## yttrium aluminum garnet (Y3Al5O12), Co on the Al site, on the 16a site with 6 O neighbours at a mean 1.92 Å
r2SCAN with HSE06 band edges results
remark: a charge may not be stable; the carriers may be the host's own; a further charge may be stable; this method missed its lab check
lowest stable charge: -2 e

## bare (111)-oriented rhodium surface, Cl atom (in Cl2Ti; bonded to Ti, and to Rh of the surface; one of 2 alike) of the adsorbed product of the step TiCl3* → TiCl2* + Cl* (earlier: TiCl4 dissociates at its bond to Cl), coverage 1.01 per nm²
r2SCAN ΔSCF on r2SCAN+rVV10 geometries results
remark: its lab check passed, but had no case like this; the product may have lower forms
core-level Cl 2p3/2 binding energy (from the Fermi level, calibrated to one measured line): 198.45 eV

## amorphous In-Ga-Zn oxide (In:Ga:Zn = 1:2:1), H atom (neighbours In at 1.70 Å (which has 5 O); nearest O at 2.17 and 2.64 Å) at interstitial H (charge -1; as H on metal; nearest metals In at 1.7 Å, Ga at 2.5 Å, Ga at 3.1 Å, Ga at 3.1 Å and In at 3.2 Å)
HSE06 on r2SCAN geometries results
remark: such values missed their lab check, which had only other elements; a learned potential made the glass; usually not the lowest form at this charge
quadrupole coupling C_Q of ²H: 0.066 MHz
field-gradient asymmetry η: 0.09

## gaseous ReO(OH), name: hydroxooxorhenium
binary-encounter-Bethe (BEB) theory on G0W0 levels//ωB97X-D3(BJ) results
remark: not checked against measurements
electron-impact ionization rate coefficient (Maxwellian electrons, kT = 2 eV): 4.8e-16 m³/s
electron-impact ionization rate coefficient (Maxwellian electrons, kT = 3 eV): 3e-15 m³/s
electron-impact ionization rate coefficient (Maxwellian electrons, kT = 5 eV): 1.6e-14 m³/s
electron-impact ionization rate coefficient (Maxwellian electrons, kT = 10 eV): 7.1e-14 m³/s

## Ge dangling bond (backed by two Si and one Ge) with added SH near the interface of SiO2 on relaxed Si0.5Ge0.5(001), 0.9 Å into the Si0.5Ge0.5 from interface 1
r²SCAN results
remark: one site in one model; the site was built around H, so may be tight; a lower structure may be missing; not checked against measurements
passivation reaction energy (negative if exothermic) exchanging atoms with orthorhombic S8 and H2 molecules (Fermi level at mid-gap of Si0.5Ge0.5): -0.92 eV
passivation reaction energy (negative if exothermic) from H2S, releasing 1/2 H2 (Fermi level at mid-gap of Si0.5Ge0.5): -0.64 eV

## Ni(CH2CHCH2)Cp adsorbed on Al/Ni-terminated NiAl(110) precovered with 5.3 CH3 per nm², 0.94 nm² cell
RPBE//rev-vdW-DF2 results
remark: the same calculation in rev-vdW-DF2 missed its lab check on clean surfaces
formation energy (against Ni(CH2CHCH2)Cp(g)): 0.34 eV
change in adsorption energy from the clean surface (positive if weaker): 0.16 eV

## Zn2SnO4 (P4122) with W at 3.12% of the Zn positions and a dopant density of 7.7×10^20 cm^-3, periodic array of neutral dopants, site beside 6 O, at the undoped r2SCAN lattice, site symmetry 2
r²SCAN results
remark: the same calculation in HSE06 missed its lab check
change from spin-orbit coupling in the optical effective mass (undoped host with as many electrons in rigid bands): 0.0 %

## gallium zinc oxide (amorphous, 1 Ga per 2 Zn), Zn atom (with a share of the trapped electrons; neighbours O at 2.08 and 2.21 Å; H at 1.69 Å; nearest metal Ga at 2.52 Å; 1.36 Å from the defect) at an O vacancy holding one H (charge -1; as H on metal; the missing O was bonded to 1 Ga and 2 Zn; nearest metals Zn at 1.4 Å, Ga at 1.6 Å, Zn at 2.3 Å, Zn at 3.2 Å and Zn at 3.3 Å)
r²SCAN results
remark: a learned potential made the glass; metals trap two of the electrons, and in HSE06 such forms are almost never as stable as charge +1
gain of s electrons in the atom's sphere (relative to the same atom without the defect): 0.10

## splitting of chemisorbed SiBr3CH3 into adsorbed SiBr2CH3 and a bromine adatom on Si-terminated Mo5Si3(110)
harmonic transition-state theory on rev-vdW-DF2 results
remark: this method missed its lab check on barriers; an adsorbed state has a lower form, perhaps behind a barrier; DFT didn't follow the whole path
log10 of the forward rate constant in s⁻¹ (200 °C): 8.8
log10 of the forward rate constant in s⁻¹ (300 °C): 9.4
log10 of the forward rate constant in s⁻¹ (400 °C): 9.9

## 8-formula-unit perovskite SrZrO3 cell containing 2 Bi in place of Sr and 1 vacant Sr site, lowest arrangement found, stress-free, space group Pm, pseudocubic axes a ≤ b ≤ c
LDA results
remark: not checked against measurements; the cell is polar, so this may be a frozen ferroelectric's response; includes local shifts around the defects
ionic polarization from formal charges: 10.6 μC/cm²

## Ge(001)-(2×1):H surface (termination intact outside the sites involved), gain peak (mostly the symmetric stretch of H bonded to B and Ge) in the infrared difference spectrum (after less before, reacting groups only, field normal to the surface, 20 cm-1 line width) of the step B2H6(g) → BH3* + BH3(g) (at the two atoms of one dimer (bare Ge and bare Ge)), 2.6 nm² cell
r2SCAN+rVV10 results
remark: not checked against measurements; the product may have lower forms
infrared intensity gained (per cell, as that of one line of the same height): 7.9 km/mol

## bare (110)-oriented tungsten surface, C atom (in C12H30MoN4; bonded to 3 H and N; one of 4 alike) of reacted Mo(NtBu)2(NMe2)2 (split into C10H24MoN3 (on W) and C2H6N (on W)), coverage 0.67 per nm²
r2SCAN on r2SCAN+rVV10 geometries results
remark: other products may be lower
Bader charge of C (ground state): 0.31 e
Bader charge of C (with the core hole, counting its charge): -0.80 e
adsorbate's gain of Bader electrons with the core hole (which overstates the charge transfer): 0.56
range of the initial-state C 1s shifts over the like atoms (highest less lowest): 0.27 eV

## the gas-phase abstraction Ir(Me-amd)(CO)2 + H → Ir(CH3NC(CH2)NCH3)(CO)2 + H2, Me-amd: N,N'-dimethylacetamidinate
ωB97M-V//ωB97X-D3(BJ) results
Eckart tunneling factor at the highest transition state (100 °C): 5
Eckart tunneling factor at the highest transition state (200 °C): 2.6
Eckart tunneling factor at the highest transition state (300 °C): 1.9
Eckart tunneling factor at the highest transition state (400 °C): 1.6

## pristine bixbyite-type In2O3(111), surface O atom (bonded to 3 In, and to C of the adsorbate; 0.1 Å above the adsorbate-free surface's top heavy atom) beside intact adsorbed acetic acid, coverage 0.56 per nm²
r2SCAN ΔSCF on r2SCAN+rVV10 geometries results
remark: at best metastable, as a reacted form is lower
core-level O 1s binding energy (from the vacuum level of the adsorbate-free surface, calibrated to one measured line): 535.50 eV
core-level O 1s binding-energy shift (relative to the substrate's own line): 0.56 eV
initial-state part of the O 1s shift (relative to the substrate's own line): -0.02 eV
final-state (screening) part of the O 1s shift (relative to the substrate's own line): 0.58 eV

## reaction Al(N(CH3)2)2Cl* → Al(N(CH3)2)Cl* + N(CH3)2* on Al/Cu-terminated θ-CuAl2(101)
rev-vdW-DF2 results
remark: this method missed its lab check
activation barrier from the adsorbed reactant: 0.64 eV
energy of the transition state relative to the gas-phase reactant: -1.83 eV

## H2O/Ir(211) precovered with hfac at a density of 1.6 nm⁻², 1.82 nm² cell, hfac: hexafluoroacetylacetonate
r2SCAN+rVV10//rev-vdW-DF2 results
remark: the same calculation in rev-vdW-DF2 missed its lab check on clean surfaces; the clean surface's cell may differ in width
change in adsorption energy from the clean surface (positive if weaker): -0.42 eV

## amorphous In-Ga-Zn oxide (In:Ga:Zn = 4:1:1), In atom (bonded to 6 O at 2.16 to 2.41 Å), defect-free, quenched sample 5
r2SCAN with semicore states results
remark: such values missed their lab check, which had only other elements; a learned potential made the glass
quadrupole coupling C_Q of ¹¹⁵In: 289 MHz

## wurtzite aluminium nitride, O-Hf pair (O_N–Hf_Al), charge +1, spin 1/2, about C1 symmetry, nucleus: Al with 4 N at 1.88 to 1.90 Å, 5.32 Å from the atom with the most spin
HSE06 results
remark: the isotropic part lacks core polarization
principal ²⁷Al hyperfine value (smallest in size): 23.2 MHz
principal ²⁷Al hyperfine value (middle in size): 23.4 MHz
principal ²⁷Al hyperfine value (largest in size): 28.3 MHz

## wurtzite GaN (P63mc), interstitial W, charge +1, spin 1/2, about Cs symmetry, nucleus: Ga with 4 N at 1.89 to 1.98 Å and 1 W at 2.57 Å, 2.57 Å from the atom with the most spin
r2SCAN on HSE06 geometries results
quadrupole coupling eQVzz/h of ⁶⁹Ga: -27.3 MHz
net spin on the atom (in its Voronoi cell): 0.010 electrons

## initially bare Al(100), then modified (added F: 0.8 per nm²), recoil ejection of Al from the surface, kick along the outward normal to the Al atom, which has 8 Al-Al and 1 Al-F bonds to the surface and lies 1.16 Å below the highest atom, 1.27 nm² cell at 0 K, one trajectory after a recoil of 4.996 eV
r2SCAN molecular dynamics results
magnetic moment within the Al's atomic spheres (at 81.45 fs): 0.00 μB
magnetic moment within the Al's atomic spheres (at 102.83 fs): 0.00 μB
magnetic moment within the Al's atomic spheres (at 125.72 fs): 0.10 μB

## N replacing O near the interface of an amorphous Al2O3 layer on amorphous In3GaZn2O8, 6.9 Å into the amorphous In3GaZn2O8 from interface 1, at a site bonded to 1 Ga + 1 In + 2 Zn
r²SCAN results
remark: one site in one model; includes a wider rearrangement of the stack; not converged with the cell's size; the same calculation in HSE06 missed its lab check
effective correlation energy U (charge +2): 0.10 eV
effective correlation energy U (charge +1): -0.20 eV
effective correlation energy U (charge 0): -0.49 eV

## indium gallium oxide (amorphous, 1 In per 1 Ga), In atom (with a share of the trapped electrons; neighbours O at 2.07, 2.25, 2.27 and 2.30 Å; nearest metal In at 2.75 Å; 1.87 Å from the defect) at an O vacancy with one H 2.5 Å away (charge -1; as H on metal; the missing O was bonded to 3 In; the metals nearest to the vacant site are In at 1.6 Å, In at 1.9 Å, In at 2.2 Å, Ga at 3.2 Å and In at 3.5 Å)
r²SCAN results
remark: such values missed their lab check, which had only other elements; a learned potential made the glass; metals trap two of the electrons, and in HSE06 such forms are almost never as stable as charge +1
quadrupole coupling C_Q of ¹¹⁵In: -390 MHz
field-gradient asymmetry η: 0.52

## 4H-carborundum, P-B pair (P_C–B_C), 4H polytype, charge +1, spin 1/2, on the quasi-cubic site of C and the quasi-cubic site of C, about C1 symmetry, nucleus: Si with 2 C at 1.84 to 1.85 Å, 1 B at 1.93 Å and 1 P at 2.17 Å, 1.93 Å from the atom with the most spin
PBEsol on HSE06 geometries results
remark: the isotropic part lacks core polarization
isotropic ²⁹Si hyperfine coupling a: -16.8 MHz
axial ²⁹Si hyperfine coupling b (A∥ = a + 2b): -6.01 MHz

## amorphous indium titanium oxide (In:Ti = 5:1 in atomic ratio) with interstitial hydrogen, charge +1, as a hydroxyl whose O is bonded to In at 2.15 Å, In at 2.21 Å, In at 2.26 Å, with the next O 1.7 Å from H
r²SCAN results
remark: a learned potential made the glass; this method's wavenumbers just missed their lab check
harmonic O-H stretch wavenumber: 3095 cm-1
O-H bond length: 0.995 Å
Bader charge of H: 0.60 e

## bare (111)-oriented platinum surface, ordered monolayer of the thiol C11H25NS (R-SH → RS* + ½ H2, R = 11-aminoundecyl), 4.28 molecules per nm², 2 per cell
rev-vdW-DF2 results
remark: this kind of calculation missed its lab check; such changes were mostly too negative
change in work function on coating: -2.50 eV

## amorphous indium gallium zinc oxide with an atomic ratio of In:Ga:Zn = 2:1:2, Ga atom (bonded to 4 O; 3.96 Å from the defect) at interstitial H (charge -1; as a hydroxyl; nearest metals Zn at 2.6 Å, Zn at 2.7 Å, In at 2.7 Å, Ga at 3.0 Å and Zn at 3.2 Å)
r²SCAN results
remark: not checked against measurements; a learned potential made the glass; it may ionize in a larger cell; metals trap two of the electrons, and in HSE06 such forms are almost never as stable as charge +1; includes a lasting rearrangement of the glass; without the cell's charged background, about 0.2 eV higher per unit of positive charge; with the core hole its sign may differ
initial-state Ga 1s binding-energy shift (relative to its element's mean in the defect-free film): 0.07 eV
initial-state Ga 1s binding-energy shift (relative to the same atom without the defect): -0.01 eV

## rutile titanium(IV) oxide (P4_2/mnm), Ga-Ga pair (Ga_Ti–Ga_Ti), charge -1, spin 1/2, about C2 symmetry, nucleus: Ti with 6 O at 1.92 to 2.01 Å, 4.53 Å from the atom with the most spin, mean of 2 alike
HSE06 results
remark: this charge is never the stable one
isotropic ⁴⁷Ti hyperfine coupling a: -0.31 MHz
axial ⁴⁷Ti hyperfine coupling b (A∥ = a + 2b): -0.11 MHz
quadrupole coupling eQVzz/h of ⁴⁷Ti: -20.6 MHz
field-gradient asymmetry η: 0.50
net spin on the atom (in its Voronoi cell): 0.000 electrons

## interstitial Na in amorphous Cu50Zr50, relaxed from the largest voids, mean over sites
r²SCAN results
remark: a learned potential made the glass
Bader charge of Na (at the easiest hop's saddle): 0.69 e
Bader volume of Na (at the easiest hop's saddle): 7.7 Å³
magnetic moment of Na (at the easiest hop's saddle): 0 μB
distance from Na to its nearest atom (at the easiest hop's saddle): 2.53 Å

## TiSi2 (Cmcm), Pt migration by the vacancy mechanism, on Ti's site, paired with a vacancy of Ti, axes a < c < b
RPBE on r2SCAN geometries results
remark: not checked against measurements
solute-vacancy binding energy (positive if they attract): 0.26 eV

## monoclinic hafnium(IV) oxide (P2_1/c), La-F pair (La_Hf–F_O), charge +1, spin 1/2, on the O site with 3 Hf at a mean 2.08 Å, about C1 symmetry, nucleus: O with 2 Hf at 2.04 to 2.11 Å, 1 O at 2.09 Å and 1 La at 2.35 Å, with the most spin
HSE06 results
isotropic ¹⁷O hyperfine coupling a: -57.5 MHz
axial ¹⁷O hyperfine coupling b (A∥ = a + 2b): -80.4 MHz
quadrupole coupling eQVzz/h of ¹⁷O: -8.11 MHz
field-gradient asymmetry η: 0.31
net spin on the atom (in its Voronoi cell): 0.484 electrons
net s spin on the atom (in its PAW sphere): 0.010 electrons

## wurtzite beryllium monoxide, vacancy-F pair (V_O–F_O), in the lowest form on its migration path
PBEsol results
remark: a rival form or path lies close; not checked against measurements
lowest principal value of the elastic dipole (positive if it expands the crystal) (charge +1, Fermi level at the valence band top): -2.9 eV
middle principal value of the elastic dipole (positive if it expands the crystal) (charge +1, Fermi level at the valence band top): -2.0 eV
highest principal value of the elastic dipole (positive if it expands the crystal) (charge +1, Fermi level at the valence band top): 5.3 eV

## cation-terminated In0.5Ga0.5As(001) capped with Al2O3, O atom (bonded to 4 Al at 1.77 to 2.15 Å; 4.8 Å from the defect's centre; 5.0 Å into the amorphous Al2O3 from the interface) at an O vacancy (charge +2; 0.8 Å into the amorphous Al2O3 from the interface) in a stack
r2SCAN ΔSCF on HSE06 geometries results
remark: atoms' shifts narrowly missed their lab check; one small model of the interface; the alloy is an ordered stand-in; atoms move off their sites
core-level O 1s binding-energy shift (relative to the mean line inside the amorphous Al2O3 without the defect): 1.12 eV